[r²SCAN] Ag3Cu(100) surface (space group No. 129), 8.5-Å-thick slab (remark: doubtful): density of states within about 0.2 eV of the Fermi level = 0.351 states/eV per atom
[MS-PBEl] La2SnGe2 (space group P4/mbm): formation energy = -0.86 eV per atom
[GGA-PBEsol] Ta2VC2 (space group No. 166): volume = 11.7 Å³ per atom
[HSE] SrB2MnO6 (space group No. 148): computed widest gap near the Fermi level = 3.567 eV, computed gap between filled and empty levels = 3.567 eV, largest spin moment on one atom = 2.972 μB
[SevenNet-0 (machine-learned potential)] Ti3NbNiCu3 (space group No. 25): shear modulus (Hill average) = 33.50 GPa, Young's modulus (Hill average) = 94.13 GPa, highest zone-centre vibration of the computed cell = 254.4 cm⁻¹, Poisson's ratio (Hill average) = 0.405, longitudinal speed of sound in a polycrystal = 5.466 km/s, transverse speed of sound in a polycrystal = 2.186 km/s
[GGA-PBEsol] Rb2CaZn2S4 (space group No. 12) (remark: without LO-TO splitting): highest zone-center phonon = 324 cm⁻¹
[r2SCAN+rVV10] MnAg3Se4 (space group I-42m), (100) surface, 11.7 Å film (remark: doubtful: it includes the strain energy of another functional's geometry): surface energy = 0.35 J/m²
[PET-MAD-S 1.6+D3(BJ) (machine-learned potential)] In5NP4 (space group R3m): elastic constant C44 = 28.66 GPa, Poisson's ratio (Hill average) = 0.307, Vickers hardness (empirical estimate) = 5.015 GPa, longitudinal speed of sound in a polycrystal = 4.840 km/s, transverse speed of sound in a polycrystal = 2.553 km/s, elastic Debye temperature = 297.9 K
[v2-sregTM] Sn2Te2Se (space group No. 166), nanosheet, number of layers: 1: work function = 4.83 eV
[rVV10] CdBr2 (space group No. 166), nanosheet, 3L: ionization energy = 7.29 eV
[HSE] InAlTe3 (space group Cc): computed widest gap near the Fermi level = 1.613 eV, computed gap between filled and empty levels = 1.613 eV
[r²SCAN] SrAg2InGa (space group No. 44), neutral strontium vacancy defect (v_Sr), 25 atoms per supercell: mean outward shift of the defect site's first shell of neighbours = -0.019 Å, largest shift of a host atom = 0.111 Å